DFT-PBEsol predicts that cubic Ti2AlSe4 [Fd-3m] (external pressure of 9 GPa) has an atomic volume of 19 A^3/atom.
SevenNet-l3i5 (machine-learned potential) gives monoclinic Ga2YBN4 [Pm] a ΔEf of -0.5 eV per atom.
PBE+U gives hexagonal EuPt4Sn4 [P6_3/mmc] a magnetic moment of 0.8 Bohr magnetons per atom.
PET-OMat-S (machine-learned potential) gives hexagonal CoAl2Cu [P-6m2] a ΔEf of -0.2 eV per atom.
PBE0 gives orthorhombic SnGeSeTe [Pmn2_1] (+3% biaxial strain in (010), no Poisson relaxation) a calculated minimum direct band gap of 1.581 eV.
DFT-PBEsol gives orthorhombic MnS2 [Pnnm] (ε = +1.5% along [100], all other strain components zero) (remark: doubtful) an electronic DOS in a window of about ±0.2 eV centered on the Fermi energy of 0.274 states/eV per atom.
HSE06@PBE gives calcite-type AlBO3 [R-3c] (+3% biaxial strain in (0001), no Poisson relaxation) a calculated band gap Eg of 7.6 eV.
DFT-PBEsol gives Zn2SnSiO6 [R3] (+2.4% biaxial strain in the (0001) plane) an atomic volume of 11 A^3/atom.
DFT-r2SCAN gives monoclinic GeSiN2O [P2_1] (biaxially strained by +0.75% in the (100) plane) a strain energy Es of 1.060 meV/atom and a ⟨σ∥⟩ (tension positive) of 1.796 GPa.
DFT (LDA) gives orthorhombic HfZrTi2N4 [Pmmm] (biaxially strained by +1.6% in the (010) plane) an atomic volume of 11 A^3/atom.
DFT-PBE predicts that rhombohedral Bi3Fe3S8 [R-3m] has a ΔEf of -0.2 eV per atom.
DFT-r2SCAN predicts that a sheet of GeSb2SeTe3 (-2.4% biaxial strain in its plane) has a calculated band gap Eg of 0.6 eV.